Crystal & Symmetry & System & Functional & Remark & Result \\
\hline
reaction Ta(CH3O)5(g) + 2 SiCl4(g) → TaSi2(s) + 5 CO(g) + 7/2 H2(g) + 8 HCl(g) & - & - & CCSD(T) with measured sublimation enthalpies and rev-vdW-DF2's formation energy of the solid & - & reaction enthalpy at 298 K 13.05 eV \\
HfO2 on Ga-terminated GaAs(001) & - & O atom (bonded to 3 Hf at 1.99 to 2.25 Å; 1.5 Å into the amorphous HfO2 from the interface) in a stack & r²SCAN ΔSCF on HSE06 geometries & atoms' shifts narrowly missed their lab check; one small model of the interface & core-level O 1s binding-energy shift (relative to the mean line inside the amorphous HfO2) -0.77 eV \\
adsorbate-free Ru (0001) facet & - & C atom (bonded to 3 H and C; one of 2 alike) of intact adsorbed acetone, 0.99 nm⁻² coverage & PBEsol ΔSCF on r²SCAN+rVV10 geometries & - & core-level C 1s binding energy (from the Fermi level, calibrated to one measured line) 284.35 eV \\
Mo (molybdenum) & Im-3m, #229 & vacancy (VMo) & RPBE + dilute-defect thermodynamics with r²SCAN vibrations & the same calculation in r2SCAN missed its lab check on diffusion in compounds, but not in pure metals & log10 of the equilibrium concentration per lattice site at 400 °C -20.6 \\
gas-phase dissociative ionization e⁻ + Ti(iPr)Cl3 → TiCl3 + iPr⁺ + 2 e⁻ & - & - & B2GP-PLYP-D3(BJ)//ωB97X-D3(BJ) & not checked against measurements & thermochemical threshold energy at 0 K 9.52 eV \\
bare Cu2O(111) & - & ordered monolayer of the thiol C6H5F9S (R-SH → RS* + H*, R = 1H,1H,2H,2H-perfluorohexyl, H* on a surface anion), 1.61 molecules per nm², 1 per cell & rev-vdW-DF2 & this kind of calculation missed its lab check; such tilts were far too large; a non-stoichiometric surface may be more stable; includes a rearrangement of the surface & tilt of the tails from the surface normal 79 degrees \\
adlayer of dmbd on Al-terminated RuAl(100) & - & 1.61 nm² cell, dmbd: 2,3-dimethylbutadiene & r²SCAN+rVV10//rev-vdW-DF2 & not checked against measurements; at best metastable in rev-vdW-DF2; a forced packing, past saturation & mean adsorption energy per adsorbate (negative if bound) (5.0 per nm²) 0.63 eV \\
the reaction CH2N* → HCN* + H* on Si-terminated IrSi(011) (axes b < a < c) & - & - & harmonic transition-state theory on optB88-vdW//rev-vdW-DF2 & the same calculation in rev-vdW-DF2 missed its lab check on barriers & log10 of the forward rate constant in s⁻¹ (200 °C) -0.1; log10 of the forward rate constant in s⁻¹ (300 °C) 1.9; log10 of the forward rate constant in s⁻¹ (400 °C) 3.3; log10 of the backward rate constant in s⁻¹ (300 °C, per site at unit coverages) 4.2 \\